Computed values

When Ca2SrBaSe8 (space group P422) is calculated with PBEsol+D3, the hole effective mass (harmonic mean over directions) is 0.408 m₀.

When In2Zn4AsPN8 (space group Pm) is calculated with r2SCAN (remark: doubtful), the hole effective mass (harmonic mean over directions) is 1.032 m₀.

When B5AlN4As2 (space group R3) is calculated with PBEsol, the hole effective mass (harmonic mean over directions) is 0.436 m₀ and the median energy of optical excitations is 6.342 eV.

We ran rVV10 on Xe (space group Im-3m) (remark: doubtful) and found that its hole effective mass (harmonic mean over directions) is 1.168 m₀.

We ran LDA on HgCd3S4 (space group Amm2) ((010) in-plane biaxial strain of +1.5%, no out-of-plane cell relaxation) and found that its hole effective mass (harmonic mean over directions) is 0.324 m₀, its E_strained − E_unstrained is 5.782 meV per atom and its mean biaxial stress (tension positive) is 2.404 GPa.

We ran r2SCAN on NbTaK2O6 (space group Cm) (+2% [001] uniaxial strain) (remark: doubtful) and found that its hole effective mass (harmonic mean over directions) is 1.639 m₀.

We ran PBEsol on In3AlN4 (space group Amm2) and found that its hole effective mass (harmonic mean over directions) is 0.320 m₀.

We ran TASK on AlInSe2 (space group I-42d) and found that its hole effective mass (harmonic mean over directions) is 0.549 m₀.

When NbHf2ScO8 (space group I-4m2) (with the lattice vectors of AlHf2NbO8) is calculated with r2SCAN, the hole effective mass (harmonic mean over directions) is 2.925 m₀.

We ran TPSS on InSc3O6 (space group Cm) (on the lattice of InGa3O6) and found that its hole effective mass (harmonic mean over directions) is 2.278 m₀.

When C10H34N4Li2O22P4 (space group P-1) is calculated with TASK (remark: doubtful), the hole effective mass (harmonic mean over directions) is 6.076 m₀.

When HfLi2K2S4 (space group C2/m) (with the lattice vectors of K2Li2HfSe4) is calculated with r2SCAN (remark: doubtful), the hole effective mass (harmonic mean over directions) is 0.829 m₀.

We ran optB86b-vdW on C22H14N2 (space group P2_1/c) (remark: doubtful) and found that its hole effective mass (harmonic mean over directions) is 2.729 m₀.

We ran rVV10 on C14H14F2N2OZn (space group P-1) (remark: doubtful) and found that its hole effective mass (harmonic mean over directions) is 1.857 m₀.

We ran vdW-DF-C09 on ZnMg3Cd4S2Te6 (space group Cm) (+3% shear, axes [010] and [100]) and found that its hole effective mass (harmonic mean over directions) is 0.310 m₀.

When Al5InP2As4 (space group P3m1) (ε_biax = -0.5% in the (0001) plane) is calculated with r²SCAN+D3(BJ), the hole effective mass (harmonic mean over directions) is 0.310 m₀ and the median energy of optical excitations is 4.881 eV.

We ran OFR2 on AuKTeSe2 (space group C2/c) and found that its hole effective mass (harmonic mean over directions) is 0.525 m₀.

When CuK2C2O6 (space group Fdd2) (P = 6 GPa) is calculated with PBEsol (remark: doubtful: the result may have an error that comes from the set-up or the analysis), the hole effective mass (harmonic mean over directions) is 5.050 m₀.

We ran LAK on Li5NCl2 (space group Immm) and found that its hole effective mass (harmonic mean over directions) is 3.447 m₀.

We ran r²SCAN+D3(BJ) on Nb2Re2S7Te (space group Pm) and found that its hole effective mass (harmonic mean over directions) is 1.024 m₀, its VRH shear modulus G is 36.79 GPa, its isotropic Young's modulus in the Voigt–Reuss–Hill (VRH) scheme is 90.06 GPa and its ν (Hill average) is 0.224.

We ran LDA on NbTlOBr4 (space group C2) (ε_biax = +0.8% in the (010) plane) and found that its hole effective mass (harmonic mean over directions) is 0.550 m₀.

When B2PN (space group I-42d) is calculated with r2SCAN, the hole effective mass (harmonic mean over directions) is 0.817 m₀, the VRH shear modulus G is 236.3 GPa, the isotropic Young's modulus in the Voigt–Reuss–Hill (VRH) scheme is 535.5 GPa, the elastic constant C11 is 511.6 GPa and the elastic constant C12 is 110.6 GPa.

When SiC2N4 (space group Pn-3m) (ε_biax = +1% in the (001) plane) is calculated with mBJ (remark: doubtful), the hole effective mass (harmonic mean over directions) is 1.125 m₀.

When C14H24Si2 (space group C2/m) (at 0.5 GPa) is calculated with rVV10 (remark: doubtful), the hole effective mass (harmonic mean over directions) is 2.543 m₀.

When AlSrGeH (space group P3m1) (ε_biax = -1% in the (10-10) plane) is calculated with r2SCAN, the hole effective mass (harmonic mean over directions) is 2.264 m₀, the E_strained − E_unstrained is 1.498 meV per atom and the mean biaxial stress (tension positive) is -1.169 GPa.

When ZrHgCu2S2Te2 (space group C2) (-2.25% [001] uniaxial strain) is calculated with PBEsol, the hole effective mass (harmonic mean over directions) is 0.565 m₀.

When AlKTe2 (space group P4_2/m) ((001) in-plane biaxial strain of +3%, no out-of-plane cell relaxation) is calculated with mBJ, the hole effective mass (harmonic mean over directions) is 1.287 m₀.

We ran PBEsol on Mg3Sr2BaO6 (space group C2) (+1.5% shear, axes [100] and [010]) and found that its hole effective mass (harmonic mean over directions) is 2.849 m₀, its E_strained − E_unstrained is 0.437 meV per atom and its shear stress is 0.594 GPa.

We ran GLLB-SC on CdNa4As2 (space group R-3m) (ε_biax = +2.4% in the (0001) plane) and found that its hole effective mass (harmonic mean over directions) is 0.869 m₀.

When n-butane (C4H10) (P = 1 GPa) is calculated with r²SCAN+D3(BJ) (remark: doubtful), the hole effective mass (harmonic mean over directions) is 3.638 m₀.

We ran r2SCAN on Ho2CN2O2 (space group P-3m1) (P = 5 GPa) and found that its hole effective mass (harmonic mean over directions) is 2.319 m₀ and its highest spin moment of any atom is 3.902 μB.

We ran LDA on CaOF (space group C2/m) (ε_biax = +1.2% in the (001) plane) (remark: doubtful) and found that its hole effective mass (harmonic mean over directions) is 7.131 m₀.